1. amorphous InGaZnO4, O atom (bonded to 1 In and 3 Zn; 2.92 Å from the defect) at an O vacancy (charge 0; the missing O was bonded to 2 Ga and 1 Zn; nearest metals Ga at 1.6 Å, Zn at 1.6 Å, Ga at 1.7 Å, Zn at 3.1 Å and In at 3.3 Å): LAK on r2SCAN geometries (remark: such values missed their lab check; a learned potential made the glass) ¹⁷O NMR quadrupolar coupling parameter C_Q -1.81 MHz
2. Cu (111), bare, reaction RuO4 → RuO3* + O* at a full inhibitor layer of pyrrole (bound by pyrrole → C4H4N* + ½ H2; 4.0 per nm²), less one molecule per cell,, 1.48 nm² cell, gas at 10 Pa: transition-state theory on optB88-vdW//r2SCAN+rVV10 (remark: not checked against measurements; a structure isn't fully relaxed; with estimated vibrations) log10 of the rate constant of the reverse reaction in s⁻¹ at 250 °C 8.9
3. *NH₃ → *NH₂ + *H on NH*-precovered Mo(110), 12.5 NH* nm⁻², 1.12 nm² cell: rev-vdW-DF2 (remark: not checked against measurements) ΔEr (each adsorbed species calculated separately) -0.46 eV
4. neutral Cl loss channel in DEA to gaseous CuCl(C₂H₄) leaving Cu(C₂H₄)⁻ as a loosely bound complex: ωB97M-V//ωB97X-D3(BJ) (remark: not checked against measurements) thermodynamic threshold (T = 0 K) 4.16 eV
5. Na–Rb pair (neutral atoms, isolated), lowest electronic state found, relative to the separate atoms: scalar-relativistic r2SCAN (remark: not checked against measurements) interaction energy at a separation of 3 Å -0.204 eV
6. amorphous SiO2 with 4.1 OH per nm², etch step (*O)Si(OH)3 + H2O(g) + H2O(g) → *OH + H2O(g) + Si(OH)4(g) (H2O breaking the last Si-O back bond, with a second H2O as the proton's relay; once the site has reacted with 2 H2O), at the Si that starts bonded to O at 1.61, O at 1.61, O at 1.63 and O at 1.65 Å, whose 1.63 Å bond breaks, 1.45 nm² cell: r2SCAN+rVV10 (remark: one patch of a glass that a learned potential made; one site of one small amorphous model; the surface is metastable, as it has a lower form) product O-H bond length (new bond) 0.98 Å
7. Pca2₁ Hf₀.₂₅Zr₀.₇₅O₂ with 6.25% Ba on cation sites, compensated by vacancies on 3.12% of O sites, stress-free, one quasi-random Zr23Hf7Ba2O62 cell: HSE06 direction-averaged clamped-strain static permittivity 25.4, static dielectric constant along the long a axis at fixed strain 23.2, strain-clamped static dielectric constant εbb 25.0, low-frequency dielectric constant along [001], the polar axis, at constant strain 28.0
8. CuAl [C2/m], Co on Cu's site, the 4i Cu site whose nearest neighbor is Al at 2.49 Å, cell with β = 125°: PBEsol (remark: not checked against measurements) formation energy above that of the most favorable Co site, at the Cu-rich extreme where the formation energy of a native defect falls to zero 0.04 eV, formation energy above that of the most favorable Co site, at the Al-rich extreme where the formation energy of a native defect falls to zero 0.04 eV, formation energy relative to the most stable Co site, at the midpoint of the chemical potential range 0.04 eV
9. Si(001)-(2×1) with SB steps having rebonded edges and H passivation away from the reaction site, reaction Ge2H6(g) → Ge2H5* + H* (dissociative adsorption) at two neighbouring rebonded atoms at a step's foot (bare Si and bare Si), 4.73 nm² cell: r2SCAN+rVV10 (remark: not checked against measurements) adsorption energy before reaction (negative if bound) -0.42 eV, E(product) − E(separated reactants) -2.78 eV
10. a-Al₂O₃ (7.2 OH/nm²), reaction SiMe3(OMe) → SiMe3* + OMe* (SiMe3(OMe) = methoxytrimethylsilane), 1.11 nm² cell, gas at 10 Pa: transition-state theory on optB88-vdW//r2SCAN+rVV10 (remark: r2SCAN+rVV10 missed its lab check on sticking probabilities; one patch of a glass that a learned potential made; the product can fall back, so it assumes a further step that takes 1 s; the product is barely a minimum; the slab has a lower form; with estimated vibrations) log10 of the site-normalized net reaction rate in s⁻¹ at 150 °C, with competing channels neglected -13.9, log10 of the site-normalized net reaction rate in s⁻¹ at 250 °C, with competing channels neglected -14.2, log10 of the site-normalized net reaction rate in s⁻¹ at 350 °C, with competing channels neglected -14.3, log10 of the site-normalized net reaction rate in s⁻¹ at 450 °C, with competing channels neglected -14.4
11. La,Sc-codoped polar orthorhombic (Pca2_1) HfO₂ with La on 3.12% and Sc on 3.12% of the cation sites and compensating vacancies on 1.56% of the O sites, stress-free, one quasi-random Hf30LaScO63 cell, single domain, axis 1 the long one and 3 along the polarization as counted from fluorite: LDA (remark: not checked against measurements) elastic modulus C44 92 GPa, elastic modulus C55 93 GPa, elastic modulus C66 128 GPa
12. gas-phase reaction Ti(OMe)3(OSiMe3) → Ti(OMe)3 + OSiMe3: r2SCAN-D4//PBE0-D3(BJ) (remark: not checked against measurements) BDE at 298 K 472.1 kJ/mol
13. zinc blende AlN co-doped with 16.7% Mg and 16.7% Hf on the cation sites, stress-free, one quasi-random Al32Mg8Hf8N48 cell: PBEsol (remark: not checked against measurements) lattice constant a 4.520 Å
14. polar Pca2₁ orthorhombic HfO₂, (001) film at +1% biaxial strain, lowest unconstrained path found for polarization reversal in 32 formula units: r²SCAN (remark: not checked against measurements) ΔEsw (switching barrier) 41.4 meV per formula unit
15. clean TiN(100), C atom (bonded to 3 H and N; one of 8 alike) of intact adsorbed Zr(NMe2)4, coverage 0.86 per nm²: RPBE ΔSCF on r2SCAN+rVV10 geometries (remark: not checked against measurements; the hole is probably overscreened in this small cell) C 1s XPS chemical shift vs. C bonded to 3 H and N in gas-phase Zr[N(CH3)2]4 (adsorbate-free surface work function added) -1.71 eV
16. beta-Si₃N₄ [P6₃/m, #176], point defect Ptᵢ: DD-RSH-CAM (remark: a lower state may be missing; this method missed its lab check on levels) ZPL energy for electron capture by the +1 charge state 4.25 eV, Franck–Condon shift for electron capture at charge +1 1.39 eV, mean energy of the phonons coupled to electron capture by a center of charge +1 59 meV, classical electron capture barrier for charge state +1 1.48 eV, photoluminescence peak energy for radiative recombination of a conduction-band electron with the defect in charge state +1 2.86 eV, PL band width W(300 K) for electron capture by the +1 state 0.75 eV